{"compound": "orthorhombic palladium monosilicide", "method": "DFT-PBE", "density of states within about 0.2 eV of the Fermi level [states/eV per atom]": 0.288}
{"compound": "Au3In2Ga4(10-10) surface", "space_group": "P-3m1, trigonal", "system": "7.7 Å film", "method": "PBE+D3(BJ)", "density of states within about 0.2 eV of the Fermi level [states/eV per atom]": 0.450}
{"compound": "gallium(III) antimonide", "system": "(100)-oriented slab, about 11 Å thick, with P for the outermost Sb", "method": "vdW-DF-cx", "density of states within about 0.2 eV of the Fermi level [states/eV per atom]": 0.453}
{"compound": "As", "space_group": "Cmce", "method": "PBEsol+D3(BJ)", "density of states within about 0.2 eV of the Fermi level [states/eV per atom]": 0.092}